Simulation summary

Formula	Space group	Case	Functional	Remark	Result
an extra Bi atom in amorphous Al2O3	-	charge +1, mean over cells	PBEsol on r2SCAN geometries	not checked against measurements; a learned potential made the glass; a lower path may be missing	barrier to migrate 10 Å from its lowest site 4.07 eV
gas-phase dissociative electron attachment e⁻ + InH2(iPr) → InH(iPr) + H⁻	-	-	B2GP-PLYP-D3(BJ)//ωB97X-D3(BJ)	not checked against measurements	thermochemical threshold energy at 0 K 2.34 eV
OSiO adsorbate on the silicon-terminated (111) face of TiSi2 in the C54 structure	-	-	rev-vdW-DF2	-	shortest bond from adsorbate O to surface Si 1.70 Å; shortest bond from adsorbate O to surface Ti 2.24 Å; shortest bond from adsorbate Si to surface Si 2.54 Å; shortest bond from adsorbate Si to surface Ti 2.88 Å; longest O-Si bond length within the adsorbate 1.77 Å
the extrinsic stacking fault on (1 1 1) with displacement vector 1/6[1 1 -2] on each of two planes in fcc Cu	-	-	LAK + Landauer transport	the same calculation in r2SCAN missed its lab check	specific resistance 0.0344 fΩ m²; mean electron reflection probability 3.70 %; Landauer conductance per area 1.076 ×10¹⁵ S/m²
otherwise Cl-covered Si(001)-2×1	-	reaction Si3H8(g) → Si2H5* + SiH3* (dissociative adsorption) at the two atoms of one dimer (bare Si and bare Si), 2.36 nm² cell	HSE06-D3(BJ)//r2SCAN+rVV10 with a ωB97M-V cluster correction	r2SCAN+rVV10 missed its lab check on barriers	activation barrier (from the adsorbed state) 0.38 eV; transition-state energy (relative to the separated reactants) -0.47 eV; reverse barrier 2.40 eV; overall barrier (largest rise from any state to a later one) 0.38 eV
GaN	P63mc	slip by 1/3[-12-10] on the (10-10) plane, slip between atomic layers 1.86 Å apart, 3% tension along the plane normal, energies as enthalpies at fixed normal stress	PBEsol on r2SCAN geometries	not checked against measurements	unstable stacking fault energy (relaxed only along the normal) 2178 mJ/m²
amorphous oxide of In and Ga in the atomic ratio 1:2	-	O atom (bonded to 1 In and 2 Ga; 3.78 Å from the defect) at interstitial H (charge -1; as a hydroxyl; nearest metals Ga at 2.5 Å, In at 2.6 Å, Ga at 2.6 Å, In at 2.8 Å and Ga at 2.9 Å)	HSE06 on r2SCAN geometries	such values missed their lab check; a learned potential made the glass; metals trap two of the electrons, and in HSE06 such forms are almost never as stable as charge +1; includes a lasting rearrangement of the glass	quadrupole coupling C_Q of ¹⁷O 6.50 MHz
reaction Ta(HN(CH3)2)(N(CH3)2)2(NH2)* → Ta(N(CH3)2)2(NH2)* + HN(CH3)2* on N-terminated ε-TaN(10-11)	-	-	harmonic transition-state theory on r2SCAN+rVV10//rev-vdW-DF2	the same calculation in rev-vdW-DF2 missed its lab check on barriers	log10 of the forward rate constant in s⁻¹ (200 °C) 8.8; log10 of the forward rate constant in s⁻¹ (300 °C) 9.6; log10 of the forward rate constant in s⁻¹ (400 °C) 10.2; log10 of the backward rate constant in s⁻¹ (300 °C, per site at unit coverages) -2.6
SiH3(NiPr2) adsorbed on α-cristobalite SiO2(101) with 4.9 Si-CH3 per nm²	-	coverage 0.61 × 10¹⁴ cm⁻², molecular state	HSE06-D3//r2SCAN+rVV10	not checked against measurements	adsorption energy (negative if bound) -0.50 eV
Ir(111), with a quarter layer of O in fcc hollows (2×2)	-	C atom (bonded to H, 2 C and Ru, and to Ir of the surface) of intact adsorbed Ru(EtCp)2, coverage 0.98 per nm²	RPBE ΔSCF on r2SCAN+rVV10 geometries	its lab check passed, but had no case like this; partly dissociated, with a bond stretched by over 18%	core-level C 1s binding energy (from the Fermi level, calibrated to one measured line) 284.97 eV
hydroxylated m-ZrO2(-111), bridging OH coverage 4.5 nm⁻²	-	reaction O-[C3H9Si]* + Ru(EtCp)2 → O-Ru(EtCp)* + [C3H9Si]EtCp (Ru(EtCp)2 = bis(ethylcyclopentadienyl)ruthenium) at a full inhibitor layer of (dimethylamino)trimethylsilane (bound by SiMe3(NMe2) + H* → SiC3H9* + C2H7N; 3.0 per nm²), less one molecule per cell,, lateral cell area 1.33 nm², under 10 Pa of gas	transition-state theory on rev-vdW-DF2//r2SCAN+rVV10	not checked against measurements; from a constrained structure, not a true saddle; with estimated vibrations	log10 of the rate constant of the reaction from the adsorbed state in s⁻¹ (250 °C) -33.9
BN	F-43m	vacancy of B, charge -1, spin 1, about Cs symmetry, nucleus: N with 3 B at 1.49 to 1.51 Å, 2.76 Å from the atom with the most spin	r2SCAN on HSE06 geometries	-	quadrupole coupling eQVzz/h of ¹⁴N -0.92 MHz; net spin on the atom (in its Voronoi cell) 0.312 electrons